Crystal; System; Method; Remark; Result
clean Si(001)-(2×1) with rebonded SB steps; reaction PH3(g) → PH2* + H* (dissociative adsorption) at the two atoms of the upper terrace's last dimer (bare Si and bare Si), slab model with a 4.73 nm² lateral cell; transition-state theory on HSE06-D3(BJ)//r2SCAN+rVV10; "r2SCAN+rVV10 missed its lab check on barriers; a bare dimer is flat rather than buckled in some state; the steps were kept buckled, though a level form with spins is lower in some methods"; "log10 of the rate of crossing the barrier in s⁻¹ (from the gas at 1 Torr, per free site, 800 °C) 4.7; log10 of the rate of crossing the barrier in s⁻¹ (from the gas at 1 Torr, per free site, 1000 °C) 4.4; log10 of the rate constant of crossing the barrier in s⁻¹ (from the adsorbed state, 400 °C) 6.3; log10 of the rate constant of crossing the barrier in s⁻¹ (from the adsorbed state, 600 °C) 7.7; log10 of the rate constant of crossing the barrier in s⁻¹ (from the adsorbed state, 800 °C) 8.6; log10 of the rate constant of crossing the barrier in s⁻¹ (from the adsorbed state, 1000 °C) 9.2"
Si(001)-(2×1):H surface, apart from the reacting sites; "reaction C2H4(g) → C2H4* (addition to dangling bonds; one C atom bonds to each site) at the two atoms of one dimer (bare Ge and bare Ge), slab model with a 2.36 nm² lateral cell"; transition-state theory on ωB97M-V//r2SCAN+rVV10 with a CCSD(T) cluster correction; r2SCAN+rVV10 missed its lab check on barriers; "log10 of the rate of crossing the barrier in s⁻¹ (from the gas at 1 Torr, per free site, 400 °C) 2.6; log10 of the rate of crossing the barrier in s⁻¹ (from the gas at 1 Torr, per free site, 600 °C) 2.4; log10 of the rate of crossing the barrier in s⁻¹ (from the gas at 1 Torr, per free site, 800 °C) 2.4; log10 of the rate of crossing the barrier in s⁻¹ (from the gas at 1 Torr, per free site, 1000 °C) 2.4; log10 of the rate constant of crossing the barrier in s⁻¹ (from the adsorbed state, 400 °C) 9.0; log10 of the rate constant of crossing the barrier in s⁻¹ (from the adsorbed state, 600 °C) 9.7"
α-cristobalite SiO2(101) with 4.9 single silanols per nm²; etch step (*O)3Si(CF3) + HF(g) → (*O)3SiF + CHF3(g) (HF replacing CF3), 1.63 nm² cell; transition-state theory on r2SCAN+rVV10; this method missed its lab check on barriers; "log10 of the rate of crossing the barrier in s⁻¹ (from the gas at 1 Torr, per free site, 250 °C) -13.5; log10 of the rate of crossing the barrier in s⁻¹ (from the gas at 1 Torr, per free site, 600 °C) -6.9; log10 of the rate constant of crossing the barrier in s⁻¹ (from the adsorbed state, 25 °C) -26.1; log10 of the rate constant of crossing the barrier in s⁻¹ (from the adsorbed state, 250 °C) -9.3; log10 of the rate constant of crossing the barrier in s⁻¹ (from the adsorbed state, 600 °C) -0.3"